According to r²SCAN, Y6NiAl2 [P-62m] has a resistivity times mean free path along worst axis of 65.8 ×10⁻¹⁶ Ω m² and a spin polarisation of current of 9 %. According to r2SCAN+U, Cu1 Ni1 O6 Te1 [No. 102] has a resistivity times mean free path along worst axis of 720 ×10⁻¹⁶ Ω m² and a spin polarisation of current of -100 %. According to r²SCAN, Ca2Ni2Rh [Immm] has a resistivity times mean free path along worst axis of 82.9 ×10⁻¹⁶ Ω m². According to r2SCAN+U, Fe3V(PO4)6 [R3] has a resistivity times mean free path along worst axis of 284 ×10⁻¹⁶ Ω m² and a spin polarisation of current of -100 %. According to r²SCAN, Au1 Ca2 Ga3 Zn4 [No. 115] has a resistivity times mean free path along worst axis of 16.7 ×10⁻¹⁶ Ω m². At the r²SCAN level, Ge4 Rh4 Y3 [No. 71] shows a resistivity times mean free path along worst axis of 40.2 ×10⁻¹⁶ Ω m². According to r²SCAN, Al1 Ga2 Ti9 [No. 123] has a resistivity times mean free path along worst axis of 16.5 ×10⁻¹⁶ Ω m². At the r²SCAN level, Al1 Au5 Ca1 [No. 119] shows a resistivity times mean free path along worst axis of 18.4 ×10⁻¹⁶ Ω m².